First-principles data

formula  symmetry  functional  result
TlCu2NbS4  P2  r2SCAN+rVV10  volumetric mass density 4.72 g/cm3; energy above the convex hull of competing phases 19 meV per atom; cohesion energy 4.42 eV atom⁻¹
tetragonal copper cobalt bromide (Cu2CoBr4)  No. 121  r2SCAN+U+rVV10  atomic volume 24.4 A^3/atom
hexagonal sodium niobium selenide (NaNbSe2)  No. 194  r2SCAN meta-GGA  net magnetic moment μ 0.00 Bohr magnetons per atom
Li3Y2As2P  P-3m1  HSE06 hybrid DFT  calculated minimum direct band gap 1.27 eV